Simulation summary

| crystal | space group | theory | calculated bandgap energy [eV] |
|---|---|---|---|
| WMn2B2 | Amm2, #38 | DFT-r2SCAN | 0.00 |
| GaSb3O6 | P-1, #2 | r²SCAN+rVV10 | 2.63 |
| LaRuSiO5 | P-1 | DFT-HSE06 | 1.30 |
| CuAlSn2 | Cmce | DFT-r2SCAN | 0.00 |